methylated a-SiO2 slab modeling SiOCH, bearing 2.8 Si-CH3 groups and 1.4 OH groups per nm², reaction [C5H8O2]H* + RuO4 → [C5H8O2]ORuO2(OH)* at a full inhibitor layer of pivalic acid (bound by tBuCOOH + OH* → C5H9O2* + H2O; 0.7 per nm²), 1.45 nm² cell, gas at 10 Pa
functional: transition-state theory on rev-vdW-DF2//r²SCAN+rVV10
remark: not checked against measurements; one patch of a glass that a learned potential made; the slab may have a lower form; with estimated vibrations
activation energy of the reaction from the adsorbed state, from the local Arrhenius slope at 250 °C: 1.13 eV
log k (base 10, k in s⁻¹) for the surface reaction from the adsorbed state at 250 °C: 0.7
log10 of the backward rate constant (s⁻¹) at 250 °C: -2.5
log10 of the reactive sticking probability at 250 °C: -11.4

clean (0001) surface of ruthenium, reaction Hf(NMe2)4 → C8H23HfN4* + H* (by C-H scission; Hf(NMe2)4 = tetrakis(dimethylamido)hafnium) at a full inhibitor layer of 3-hexyne (bound by hexyne → C6H9* + ½ H2; 3.2 per nm²), less one molecule per cell,, 1.57 nm² cell, gas at 10 Pa
functional: transition-state theory on r²SCAN+rVV10
remark: not checked against measurements; with estimated vibrations
activation energy of the reaction from the adsorbed state, from the local Arrhenius slope at 250 °C: 0.72 eV
log10 of the first-order pre-exponential factor for reaction of the adsorbed species in s⁻¹ at 250 °C: 8.6
log k (base 10, k in s⁻¹) for the surface reaction from the adsorbed state at 250 °C: 1.7
log10 of the backward rate constant (s⁻¹) at 250 °C: 7.2
log10 of the reactive sticking probability at 250 °C: -11.8

non-crystalline Al2O3 with 7.2 surface OH groups per square nanometer, reaction O-H* + PCl3 → O-PCl2* + HCl, 1.11 nm² cell, gas at 10 Pa
functional: transition-state theory on rev-vdW-DF2//r²SCAN+rVV10
remark: this method missed its lab check on sticking probabilities; a lower path may exist; includes a surface proton's move; one patch of a glass that a learned potential made; other bonds change too; the slab has a lower form
activation energy of the reaction from the adsorbed state, from the local Arrhenius slope at 250 °C: 0.80 eV
log k (base 10, k in s⁻¹) for the surface reaction from the adsorbed state at 250 °C: 4.3

bare TiN(100) slab, reaction Mo(NtBu)2(NMe2)2 → Mo(NtBu)2(NMe2)* + NMe2* (Mo(NtBu)2(NMe2)2 = bis(tert-butylimido)bis(dimethylamido)molybdenum) at a full inhibitor layer of pyridine (bound by pyridine → C5H4N* + ½ H2; 4.5 per nm²), less one molecule per cell,, 1.78 nm² cell, gas at 10 Pa
functional: transition-state theory on optB88-vdW//r²SCAN+rVV10
remark: not checked against measurements; from a constrained structure, not a true saddle; with estimated vibrations
activation energy of the reaction from the adsorbed state, from the local Arrhenius slope at 250 °C: 1.25 eV
log k (base 10, k in s⁻¹) for the surface reaction from the adsorbed state at 250 °C: -3.4
log10(r_fwd / s⁻¹) per site at 250 °C, reverse reaction neglected: -10.8

clean (110) surface of molybdenum, reaction MoO2Br2 → MoO2Br* + Br* at a full inhibitor layer of acetic acid (bound by AcOH → C2H3O* + O* + ½ H2; 3.9 per nm²), 1.54 nm² cell, gas at 10 Pa
functional: transition-state theory on optB88-vdW//r²SCAN+rVV10
remark: not checked against measurements; an unconfirmed saddle; with estimated vibrations
activation energy of the reaction from the adsorbed state, from the local Arrhenius slope at 400 °C: 0.16 eV
log k (base 10, k in s⁻¹) for the surface reaction from the adsorbed state at 400 °C: 12.0
log10 of the backward rate constant (s⁻¹) at 400 °C: 11.0
log10(r_fwd / s⁻¹) per site at 400 °C, reverse reaction neglected: 4.1

amorphous HfO2 with 6.7 OH per nm², reaction OH* + triazole → C2H2N3* + H2O (triazole = 1,2,4-triazole), 1.19 nm² cell, gas at 10 Pa
functional: transition-state theory on HSE06-D3(BJ)//r²SCAN+rVV10
remark: r2SCAN+rVV10 missed its lab check on sticking probabilities; a lower path may exist; one patch of a glass that a learned potential made
activation energy of the reaction from the adsorbed state, from the local Arrhenius slope at 250 °C: 0.61 eV
log k (base 10, k in s⁻¹) for the surface reaction from the adsorbed state at 250 °C: 6.9
log10 of the reactive sticking probability at 250 °C: 0.0

4H-SiC(0001), with one H on each top Si atom, reaction Si-H* + HfCl4 → Si-Cl* + HfHCl3, 0.98 nm² cell, gas at 10 Pa
functional: transition-state theory on ωB97M-V//r²SCAN+rVV10
remark: r2SCAN+rVV10 missed its lab check on sticking probabilities; on the hexagonally stacked one of this polytype's two terraces
activation energy of the reaction from the adsorbed state, from the local Arrhenius slope at 250 °C: 1.58 eV
log k (base 10, k in s⁻¹) for the surface reaction from the adsorbed state at 250 °C: -3.5
log10 of the reactive sticking probability at 250 °C: -16.8

bare W(110), reaction HfCp(NMe2)3 → C11H22HfN3* + H* (by C-H scission; HfCp(NMe2)3 = (cyclopentadienyl)tris(dimethylamido)hafnium) at a full inhibitor layer of ethanol (bound by EtOH → C2H5O* + ½ H2; 6.7 per nm²), less one molecule per cell,, 1.48 nm² cell, gas at 10 Pa
functional: transition-state theory on r²SCAN+rVV10
remark: not checked against measurements; the inhibitors move aside, over an unknown barrier; the reference layer relaxed to a lower form; with estimated vibrations
activation energy of the reaction from the adsorbed state, from the local Arrhenius slope at 250 °C: 2.03 eV
log10 of the first-order pre-exponential factor for reaction of the adsorbed species in s⁻¹ at 250 °C: 8.2
log k (base 10, k in s⁻¹) for the surface reaction from the adsorbed state at 250 °C: -11.4
log10 of the reactive sticking probability at 250 °C: -23.8

a-Si3N4 with 4.3 NH2/nm² and 4.3 NH/nm², reaction N-H* + Ru(EtCp)2 → N-Ru(EtCp)* + EtCpH (Ru(EtCp)2 = bis(ethylcyclopentadienyl)ruthenium) at a full inhibitor layer of butanoic acid (bound by nPrCOOH + NH2* → C4H7O2* + NH3; 4.3 per nm²), less one molecule per cell,, 1.16 nm² cell, gas at 10 Pa
functional: transition-state theory on rev-vdW-DF2//r²SCAN+rVV10
remark: not checked against measurements; an unconfirmed saddle; its edge-sharing tetrahedra may be unusually reactive; one patch of a glass that a learned potential made; the slab has a lower form; with estimated vibrations
activation energy of the reaction from the adsorbed state, from the local Arrhenius slope at 250 °C: 3.90 eV
log k (base 10, k in s⁻¹) for the surface reaction from the adsorbed state at 250 °C: -24.7
log10 of the backward rate constant (s⁻¹) at 250 °C: 2.8
log10 of the reactive sticking probability at 250 °C: -37.4

Cu2O(100) with 5.6 bridging OH/nm² (model of native copper oxide), reaction O-H* + Mo(NMe2)4 → O-Mo(NMe2)3* + HNMe2 (Mo(NMe2)4 = tetrakis(dimethylamido)molybdenum), 1.43 nm² cell, gas at 10 Pa
functional: transition-state theory on optB88-vdW//r²SCAN+rVV10
remark: r2SCAN+rVV10 missed its lab check on sticking probabilities
activation energy of the reaction from the adsorbed state, from the local Arrhenius slope at 250 °C: 0.38 eV
log k (base 10, k in s⁻¹) for the surface reaction from the adsorbed state at 250 °C: 7.1
log10 of the backward rate constant (s⁻¹) at 250 °C: 4.1
log10 of the reactive sticking probability at 250 °C: -0.8

clean (111) surface of copper, reaction HfCp2Me2 → C12H15Hf* + H* (by C-H scission; HfCp2Me2 = bis(cyclopentadienyl)dimethylhafnium), 0.88 nm² cell, gas at 10 Pa
functional: transition-state theory on rev-vdW-DF2//r²SCAN+rVV10
remark: this method missed its lab check on sticking probabilities; with estimated vibrations
activation energy of the reaction from the adsorbed state, from the local Arrhenius slope at 250 °C: 1.25 eV
log k (base 10, k in s⁻¹) for the surface reaction from the adsorbed state at 250 °C: -0.5
log10 of the backward rate constant (s⁻¹) at 250 °C: 3.9
log10 of the reactive sticking probability at 250 °C: -11.8

non-crystalline TiO2 with 4.1 surface OH groups per square nanometer, reaction C5H13O3Si* + H2 → C5H14O3Si + H* at a full inhibitor layer of trimethoxy(propyl)silane (bound by Si(nPr)(OMe)3 + H* → SiC5H13O2* + CH4O; 2.0 per nm²), 1.46 nm² cell, gas at 10 Pa
functional: transition-state theory on HSE06-D3(BJ)//r²SCAN+rVV10
remark: r2SCAN+rVV10 missed its lab check on layers' densities and losses; one patch of a glass that a learned potential made; with estimated vibrations
activation energy of the reaction from the adsorbed state, from the local Arrhenius slope at 250 °C: 1.83 eV
log k (base 10, k in s⁻¹) for the surface reaction from the adsorbed state at 250 °C: -6.3
log10 of the backward rate constant (s⁻¹) at 250 °C: 11.7
−kB d ln k_des/d(1/T) of the gaseous product at 250 °C: 0.99 eV
log10 of the rate coefficient for desorption of the gaseous product in s⁻¹ at 250 °C: 12.2
log10 of the reactive sticking probability at 250 °C: -20.6